Computed values

F-covered Si₀.₅Ge₀.₅(100) surface (2×1, 1 F on each dimer atom), etch step F2(g) → F (on a further Ge and a further Ge) + F (on the site's own Ge), with the surface's Ge-Ge and Ge-F parted, and Ge-F formed (the first reaction of F2 near the Ge-Ge back bond of (*Ge)(*Si)GeF2; once the site has reacted with 1 F2), at a site with one Ge that starts bonded to F at 1.72, F at 1.78, Si at 2.40 and Ge at 2.43 Å, 1.22 nm² cell; r²SCAN+rVV10 (remark: its k-points omit Γ, so the gap may be too wide; one random arrangement of the alloy); E_HOMO (slab, before reaction, vs. vacuum): -7.05 eV; position of the slab's lowest empty level prior to reaction, with the vacuum level set to zero: -5.56 eV
adsorbed AsH₃ on a bare β-Si₃N₄ (0001) surface, molecularly adsorbed at 0.67 per nm²; ωB97M-V//r²SCAN+rVV10 (remark: not checked against measurements; the surface is metastable, as it has a lower form; at best metastable, as a reacted form is lower in r2SCAN+rVV10); E_ads (negative for stable adsorption): -1.55 eV
SiO2 on Si0.75Ge0.25(001) strained to Si, Si dangling bond (backed by two Si and one Ge, a model of the Pb1 centre) with added S near the interface, 1.0 Å into the Si0.75Ge0.25 from interface 1; HISS (remark: one site in one model; shallow levels aren't counted; a lower structure may be missing; the passivant also bonds to other atoms; its rebonding leaves an atom further out short of a bond; its depth differs with its charge); most stable defect charge state with the Fermi energy at the valence-band maximum of Si₀.₇₅Ge₀.₂₅: 1 e; thermodynamically stable charge state at EF = E_CBM in Si₀.₇₅Ge₀.₂₅: -1 e
iron-doped wurtzite AlN (4.17% of cation sites), stress-free, single Al₄₆Fe₂N₄₈ special quasirandom structure, lowest-barrier path found without constraints for polarization reversal in 48 formula units; r²SCAN+rVV10; transition-state cell volume normalized per cation site: 21.27 Å³; lattice parameter ratio c/a of the transition-state structure: 1.616; calculated band-gap energy (at the transition state): 2.1 eV
hydroxylated (101) face of α-cristobalite SiO₂ with 4.9 OH nm⁻² present as single silanols, band of the rock of CH3 bonded to Si (the highest in wavenumber of 3 such; 3 modes per cell) at the reacting site before the step O-SiMe3* + AlMe2(OiPr) → O-AlMe(OiPr)* + SiMe4 (earlier: SiMe3(NMe2) binds at O-H and loses NMe2 as HNMe2), simulation cell of 1.6 nm²; GGA-PBEsol (remark: not checked against measurements; rough, from few k-points); IR band intensity per simulation cell (sum over both field directions parallel to the surface): 390 km/mol
the reactant complex of the gas-phase oxidative addition Co(CO)3 + CH4 → CoH(CH3)(CO)3, doublet; ωB97M-V//ωB97X-D3(BJ) (remark: not checked against measurements); enthalpy at 298 K with respect to the infinitely separated reactants: 4.4 kJ/mol
In-Ga-Zn oxide (amorphous, 3:1:2 metal atomic ratio), Zn atom (bonded to 4 O; to 5 O without the defect; 2.60 Å from the defect) at an O vacancy holding two H (charge 0; as two H on metals; the missing O was bonded to 4 In; nearest metals In at 2.1 Å, In at 2.2 Å, In at 2.5 Å, In at 2.5 Å and Ga at 3.6 Å); LAK on r²SCAN geometries (remark: such values missed their lab check; a learned potential made the glass); ⁶⁷Zn quadrupole coupling C_Q (eQV_zz/h): -25.4 MHz
SiH2I adsorbed on Si-terminated CoSi2(111) precovered with 2.7 Me-amd per nm², 1.49 nm² cell, Me-amd: N,N'-dimethylacetamidinate; optB88-vdW//rev-vdW-DF2 (remark: the same calculation in rev-vdW-DF2 missed its lab check on clean surfaces; an adsorbed state may be short-lived; the layer has a lower arrangement that the search missed); ΔEf (vs. SiH₄(g), HI(g), H₂(g)): -2.11 eV
In-Ga-Zn oxide (amorphous, 2:1:2 metal atomic ratio), Zn atom (neighbours O at 1.98, 2.00 and 2.02 Å; H at 1.65 Å; nearest metal Ga at 2.94 Å; 1.65 Å from the defect) at an O vacancy holding one H (charge +1; as H on metal; the missing O was bonded to 1 Ga and 3 Zn; nearest metals Zn at 2.0 Å, Zn at 2.2 Å, Ga at 2.3 Å, Zn at 2.7 Å and Zn at 3.3 Å); HSE06 ΔSCF on r²SCAN geometries (remark: not checked against measurements; a learned potential made the glass; without the cell's charged background, about 0.2 eV higher per unit of positive charge); EB(Zn 2p) − ⟨EB(Zn 2p, defect-free film)⟩: 0.11 eV
GeSe₂ in the amorphous state, one Kr atom, lowest-energy site in one cell, centered 3.33 Å from the nearest atom of the pristine glass, shortest contact Kr–Se 3.52 Å; rev-vdW-DF2 on r²SCAN+rVV10 geometries (remark: not checked against measurements; a learned potential made the glass); insertion energy (from the gas phase, negative when bound): -0.15 eV
interstitial H in amorphous In-Si-Zn oxide (In:Si:Zn = 3:1:2), 145-atom sample no. 4; DD-PBE0 (remark: a learned potential made the glass; not checked against measurements); energy below the CB edge at which the formation energies of the most stable +1 site and the most stable -1 site cross (hydride only for charge -1): -0.26 eV; EC − ε(+1/-1) with each charge state at its lowest-energy site: -0.06 eV
the gas-phase protolysis TaI5 + HN(CH3)2 → Ta(N(CH3)2)I4 + HI; transition-state theory with Eckart tunneling on PW6B95-D3(BJ)//ωB97X-D3(BJ) (remark: the same calculation in ωB97M-V missed its lab check on rates; part of the path wasn't followed, so the barrier may be higher); log10 k at 100 °C (high-pressure limit, k in cm³ molecule⁻¹ s⁻¹): -18.4; log10 k at 200 °C (high-pressure limit, k in cm³ molecule⁻¹ s⁻¹): -17.8; log10 k at 300 °C (high-pressure limit, k in cm³ molecule⁻¹ s⁻¹): -17.3; log10 k at 400 °C (high-pressure limit, k in cm³ molecule⁻¹ s⁻¹): -17.0